Calculated properties

amorphous mixed oxide of indium, gallium and zinc in the atomic proportions 2:1:1, O atom (bonded to 2 In and 1 Zn; 3.16 Å from the defect) at an O vacancy (charge 0; the missing O was bonded to 4 In; nearest metals In at 1.7 Å, In at 1.9 Å, In at 2.4 Å, In at 2.7 Å and In at 3.6 Å) by DFT-r2SCAN (remark: not checked against measurements; a learned potential made the glass; with the core hole its sign may differ) -> initial-state O 1s binding energy relative to the average for oxygen in the defect-free film -0.45 eV, change in the atom's initial-state O 1s binding energy on introducing the defect -0.17 eV
gaseous PtOF, name: fluorooxoplatinum by ωB97X-D3(BJ) (remark: a ground state's spin is unsure) -> zero-point energy 0.116 eV
adsorbed Al(Me-amd)(C2H5) on RhAl(110) with Al/Rh termination, Me-amd: N,N'-dimethylacetamidinate by RPBE//rev-vdW-DF2 (remark: the same calculation in rev-vdW-DF2 missed its lab check) -> formation energy w.r.t. Al(s) + CH4(g) + NH3(g) + H2(g) 5.33 eV
F-terminated Si(100)-(2×1) (one F per dimer atom), etch step (*Si)2(*SiF)SiF + HF(g) → (*Si)2SiF2 + *SiHF (HF breaking the Si-Si dimer bond; biaxially strained by +2%), 1.23 nm² cell by transition-state theory on r²SCAN+rVV10 (remark: this method missed its lab check on barriers) -> decadic logarithm of the barrier-crossing frequency per vacant site in s⁻¹ from the gas at 1 Torr and 25 °C -15.3, decadic logarithm of the barrier-crossing frequency per vacant site in s⁻¹ from the gas at 1 Torr and 250 °C -7.4, decadic logarithm of the barrier-crossing frequency per vacant site in s⁻¹ from the gas at 1 Torr and 600 °C -3.0, log₁₀ of the surface reaction rate constant k (s⁻¹) from the adsorbed state at 25 °C -11.2, log₁₀ of the surface reaction rate constant k (s⁻¹) from the adsorbed state at 250 °C -1.1, log₁₀ of the surface reaction rate constant k (s⁻¹) from the adsorbed state at 600 °C 4.3
the gas-phase dissociative ionization e⁻ + Ir(MeCp)(C2H4) → Ir(C2H4) + MeCp⁺ + 2 e⁻ by B2GP-PLYP-D3(BJ)//ωB97X-D3(BJ) (remark: not checked against measurements; a ground state's spin is unsure) -> thermodynamic threshold (T = 0 K) 12.02 eV
otherwise clean Si0.5Ge0.5(001)-(2×1) coherently strained to Si (−2.0% strain), reaction BH* → B* + H* (decomposition of an adsorbed fragment; the group's H moves to a surface Ge atom that is bonded to its site) bridging neighbouring atoms of two dimers in one row (Si and Si), 2.36 nm² cell by RPBE//r²SCAN+rVV10 (remark: not checked against measurements; one random arrangement of the alloy; the reference surface relaxed to a lower form; the surface rearranged as it relaxed) -> net energy change on reaction, ΔE 0.69 eV
Ru cluster with 4 atoms on Cu(100), unreacted with the surface by r²SCAN+rVV10 (remark: this method missed its lab check; its magnetic state differs between methods) -> energy of the heaped or upright form less the flat-lying form 2.62 eV
a free-standing (110) film of 6 cation layers cut from tetragonal (P42/nmc) HfO2, indexed on a 3.6 × 3.6 × 5.2 Å cell, with 4 H2O taken up on each face per 26 Å² cell by HSE06 on r²SCAN+rVV10 geometries (remark: this method missed its lab check; some molecules are loosely bound and turn easily; sensitive to the arrangement of H; the k-mesh can miss a band edge) -> bulk-referenced ionization potential (average of the two surfaces) 7.35 eV